Computed values

DySI (Pmmn), two-dimensional (2D) nanosheet, 1L | rVV10 (remark: not the ground state; doubtful: the cells may be in different spin or electronic states, so their differences needn't come from the stated change) | maximum site-projected spin moment: 4.810 Bohr magnetons
iron trigallide (P4₂/mnm), Sc_Ga defect (2-fold site), substitution level 1/24 | DD-RSH-CAM | theoretical widest gap in the density of states around E_F: 0.556 eV | theoretical electronic gap between occupied and empty levels: 0.556 eV
Ni₃YSi₂ (P6₃/mmc), V_Y⁰ defect, 36-atom simulation cell | r2SCAN meta-GGA | mean density of states in a window of roughly ±0.4 eV centred on E_F: 0.549 states/eV per atom
Zn₂IrMg (I-4m2), Au_Mg defect, substitution level 1/9 | optB88-vdW | mean density of states in a window of roughly ±0.4 eV centred on E_F: 0.363 states/eV per atom
TiIrCoGe (I-4m2) | GGA-PBEsol | theoretical electronic gap between occupied and empty levels: 0.000 eV
NiMg₂Si (P6₃/mmc) | PBEsol+DMFT | theoretical VBM–CBM gap: 0.00 eV
Zn₄SiGeSe₈ (I-4) | HSE06 hybrid DFT | E_mix (ref. Zn₂SiSe₄ and Zn₂GeSe₄, both I-42d): 1.023 meV/atom
ZnNi₂Y (Pmma), (001) surface, 6.5 Å thick film | HSE06 hybrid DFT | theoretical VBM–CBM gap: 0.00 eV
Nb₄B₂SnS (P-6m2), (11-20) surface, 6.6 Å thick film | HSE06 hybrid DFT (remark: doubtful: it includes the strain energy of another functional's geometry) | surface energy: 2.64 J m⁻²
Bi₂Sb₂Ga₂Te₉, Ge_Sb defect in a sheet, substitution level 1/4 | PET-MAD-S 1.6 (machine-learned potential) | energy of substitution: 0.72 eV
Ir5Rh3 (Cmmm), Ag substituting for Rh (next to 10 Ir and 2 Rh), 1 in 12 | DFT-LDA | mean density of states in a window of roughly ±0.4 eV centred on E_F: 1.123 states/eV per atom
AgPS (Pnma), (100) surface, 17.7 Å thick film | optB88-vdW (remark: doubtful: the gap is so narrow that the bands may be crossed or inverted) | theoretical VBM–CBM gap: 0.07 eV
Sn₃Mg₄ (Immm), (110) surface, 7.9 Å thick film | DFT-LDA (remark: doubtful: it includes the strain energy of another functional's geometry) | surface energy: 0.59 J m⁻²
GaIn₄B₂As₇ (Imm2), V_In⁰ defect (site 1 of 2), 28-atom simulation cell | r2SCAN+rVV10 | theoretical electronic gap between occupied and empty levels: 0.000 eV
Pb₂AlNaO₆ (R3), Na_Al⁰ defect, 40-atom simulation cell | r2SCAN meta-GGA | total magnetic moment per cell: 2 Bohr magnetons | maximum site-projected spin moment: 0.505 Bohr magnetons
silica (Pmma), V_Si⁰ defect (site 2 of 2), 36-atom simulation cell | DD-RSH-CAM (remark: doubtful) | theoretical widest gap in the density of states around E_F: 8.760 eV; vs experiment: undoped SiO2 (hexagonal, P3121): band gap = 8.9 eV (direct)